Calculated properties

We ran optB88-vdW//rev-vdW-DF2 on BF3 on the (111) surface of rhodium (remark: the same calculation in rev-vdW-DF2 missed its lab check on binding energies) and found that its harmonic free energy of adsorption at 10 Pa (200 °C) is 0.75 eV, its harmonic free energy of adsorption at 10 Pa (300 °C) is 0.95 eV and its harmonic free energy of adsorption at 10 Pa (400 °C) is 1.15 eV.
We ran optB88-vdW//rev-vdW-DF2 on AlH2* dissociation to AlH* + H* on the NiAl(110) surface exposing both Al and Ni (remark: the same calculation in rev-vdW-DF2 missed its lab check) and found that its activation barrier from the adsorbed reactant is 0.12 eV.